DFT results

- sigma-5 (310)[001] symmetric tilt grain boundary in fcc Cu with Sb impurity, one solute atom per 0.81 nm²: RPBE (remark: only its sign in r2SCAN was checked against measurements) Rice-Wang change in work of separation per solute atom, solute at its most stable site on either fracture surface (negative if embrittling) -1.03 eV
- N in the Mo Σ17 (530)[001] symmetric tilt GB (bcc), one solute atom per 0.87 nm²: RPBE (remark: only its sign in r2SCAN was checked against measurements) ΔW_sep per solute atom (Rice-Wang), as-cleaved solute site, negative for embrittlement -0.82 eV
- C at the [11̄00](112̄4) STGB in hcp Ru (tilt axis [11̄00], boundary plane (112̄4)), one solute atom per 0.65 nm²: DFT-PBEsol (remark: only its sign in r2SCAN was checked against measurements) ΔW_sep per solute atom (Rice-Wang), as-cleaved solute site, negative for embrittlement -0.24 eV